{"compound": "olivine-type LiNiAsO₄", "method": "PBE+U", "formation energy [eV atom⁻¹]": -1.8}
{"compound": "monoclinic TiHfS₂Se₂", "space_group": "P2/m", "method": "PBE+D3(BJ)", "formation energy [eV atom⁻¹]": -1.4}
{"compound": "Mn3TeO6", "space_group": "R3", "method": "LAK", "remark": "doubtful: it includes the strain energy of another functional's geometry", "formation energy [eV atom⁻¹]": -1.8}
{"compound": "monoclinic MgZnSiSe₄", "space_group": "C2/m", "method": "SevenNet-0 (machine-learned potential)", "formation energy [eV atom⁻¹]": -0.5}
{"compound": "orthorhombic ordered TiSi₀.₇₅Ge₀.₂₅", "space_group": "Pmmm", "method": "optB88-vdW", "remark": "doubtful: it includes the strain energy of another functional's geometry", "formation energy [eV atom⁻¹]": -0.4}
{"compound": "orthorhombic CuO", "space_group": "Cmce", "method": "SevenNet-0 (machine-learned potential)", "remark": "doubtful: it includes the strain energy of another functional's geometry", "formation energy [eV atom⁻¹]": -0.5, "measured": "CuO (tenorite, C2/c): formation enthalpy -157.3 kJ/mol (298 K)"}
{"compound": "B20 NiSi", "method": "SCAN", "remark": "doubtful: it includes the strain energy of another functional's geometry", "formation energy [eV atom⁻¹]": -0.4, "measured": "NiSi (Pnma): formation enthalpy -0.447 eV/atom (298 K)"}
{"compound": "HfZr2TiSi4", "space_group": "Pm", "method": "DFT-PBE", "formation energy [eV atom⁻¹]": -0.9}
{"compound": "triclinic ScNb₂VB₄", "space_group": "P1", "system": "59% unlike-species pairs, P1 ordering", "method": "DFT-PBE", "formation energy [eV atom⁻¹]": -0.7}
{"compound": "trigonal SnReSe₄", "space_group": "P-3m1", "method": "MACE-MPA-0 (machine-learned potential)", "remark": "doubtful: it includes the strain energy of another functional's geometry", "formation energy [eV atom⁻¹]": 0.0}
{"compound": "trigonal FeCo₄Ni", "space_group": "P3m1", "method": "DFT-PBEsol", "formation energy [eV atom⁻¹]": 0.0}
{"compound": "CuPt-ordered InGaSb2", "space_group": "R3m", "method": "DFT-PBE", "formation energy [eV atom⁻¹]": -0.1}
{"compound": "trigonal Pb₄C₃Ge", "space_group": "P3m1", "method": "DFT (LDA)", "formation energy [eV atom⁻¹]": 1.3}
{"compound": "TaTiS₂Se₂", "system": "atomically thin sheet", "method": "DFT-PBEsol", "formation energy [eV atom⁻¹]": -1.0}
{"compound": "trigonal PbC₂SiO₈", "space_group": "P3m1", "method": "DFT-PBEsol", "formation energy [eV atom⁻¹]": -0.8}
{"compound": "CsCl-type TiPd", "method": "DFT-PBE", "formation energy [eV atom⁻¹]": -0.5}
{"compound": "WMoGe2Si2", "space_group": "Amm2", "method": "DFT-PBE", "formation energy [eV atom⁻¹]": -0.2}
{"compound": "tetragonal Mg₄AlNbO₈", "space_group": "I-4", "method": "RPBE", "remark": "doubtful: it includes the strain energy of another functional's geometry", "formation energy [eV atom⁻¹]": -2.5}
{"compound": "monoclinic In₃Na₅O₄", "space_group": "P2", "method": "PBEsol+D3(BJ)", "remark": "doubtful: it includes the strain energy of another functional's geometry", "formation energy [eV atom⁻¹]": -1.1}
{"compound": "cubic SnSrTi₂O₆", "space_group": "Fm-3m", "method": "DFT-PBE", "remark": "doubtful: it includes the strain energy of another functional's geometry", "formation energy [eV atom⁻¹]": -2.6}
{"compound": "tetragonal ordered Rh₃Ge₀.₅Si₀.₅", "space_group": "P4/mmm", "method": "PET-OMat-S (machine-learned potential)", "formation energy [eV atom⁻¹]": -0.3}
{"compound": "rhombohedral InAsNi₂O₆", "space_group": "R3", "method": "DFT-PBE", "remark": "doubtful: it includes the strain energy of another functional's geometry", "formation energy [eV atom⁻¹]": -1.1}
{"compound": "orthorhombic Cd₅Al₃", "space_group": "Amm2", "method": "DFT-PBEsol", "formation energy [eV atom⁻¹]": 0.1}
{"compound": "cubic PdSe₂", "method": "AM05", "remark": "doubtful: it includes the strain energy of another functional's geometry", "formation energy [eV atom⁻¹]": -0.3}